HgZn3S3Te (space group R3m), (0001)-plane biaxial strain: -0.8% / r2SCAN / strain perpendicular to the (0001) plane: 0.495 %
Mg2CdZnS4 (space group P3m1), (0001)-plane biaxial strain: +2.4% / HSE06 / strain perpendicular to the (0001) plane: -1.908 %
Hg3Zn3SSe5 (space group P3m1), +2.4% biaxial strain in the (0001) plane / r2SCAN / strain perpendicular to the (0001) plane: -1.778 %
Cr2Co3Sn2 (space group R3m), +1% biaxial strain in the (0001) plane / PBEsol / strain perpendicular to the (0001) plane: -0.771 %
ZnAs2Te (space group R3m), +1% biaxial strain in the (0001) plane / HSE06+D3 / strain perpendicular to the (0001) plane: -0.621 %
Zr2HfS2Se4 (space group P3m1), +1.5% biaxial strain in the (0001) plane / r2SCAN+rVV10 / strain perpendicular to the (0001) plane: -0.756 %
Hf2Sn3S4Se6 (space group P3m1), -1.5% biaxial strain in the (0001) plane / r2SCAN+D3(BJ) / strain perpendicular to the (0001) plane: 0.912 %
YLuN2 (space group P-3m1), (0001)-plane biaxial strain: -1.2% / HSE06 / strain perpendicular to the (0001) plane: 0.529 %
Mg2Ga2S5 (space group P-3m1), (0001)-plane biaxial strain: -1% / HSE06+D3 / strain perpendicular to the (0001) plane: 0.431 %
Ti3S4Te2 (space group P-3m1), (0001)-plane biaxial strain: -0.75% / r2SCAN+D3(BJ) / strain perpendicular to the (0001) plane: 0.413 %
Zr6GaP2 (space group P-62m), (0001)-plane biaxial strain: -1.5% / r2SCAN / strain perpendicular to the (0001) plane: 1.362 %
PtNi2Ge4 (space group R-3m), (0001)-plane biaxial strain: +1.2% / r2SCAN / strain perpendicular to the (0001) plane: -0.641 %
CsInBiH (space group P3m1), -1% biaxial strain in the (0001) plane / HSE06 / strain perpendicular to the (0001) plane: 0.776 %
CaSnC2O6 (space group R-3), (0001)-plane biaxial strain: +3% / HSE06 / strain perpendicular to the (0001) plane: -4.360 %
LaY3Hf4O14 (space group R-3m), (0001)-plane biaxial strain: -1% / HSE06 / strain perpendicular to the (0001) plane: 0.742 %
rocksaline MgMoN2, (0001)-plane biaxial strain: +1.5% / PBEsol / strain perpendicular to the (0001) plane: -0.503 %